Calculated properties

Calculations on Am4OBr6 (P63mc, No. 186) with r²SCAN+rVV10 yield a m(O) of -0.08 Bohr magnetons.
With r²SCAN+U, we obtain for LiTlPuCl5 (C2/c, No. 15) an average Bader volume per Li atom of 3.8 Å^3, an average Bader volume per Tl atom of 34.8 Å^3, an average Bader volume per Pu atom of 20.5 Å^3 and an average Bader volume per Cl atom of 36.2 Å^3.
Calculations on W2Mo5Cr (P2/m, No. 10) with DFT-r2SCAN yield a ΔEf of 0.07 eV per atom.
With r²SCAN+U, we obtain for K3Zn2NiF9 (P-3m1, No. 164) an average Bader volume per K atom of 17.4 Å^3, an average Bader volume per Zn atom of 8.3 Å^3, an average Bader volume per Ni atom of 8.6 Å^3 and an average Bader volume per F atom of 13.3 Å^3.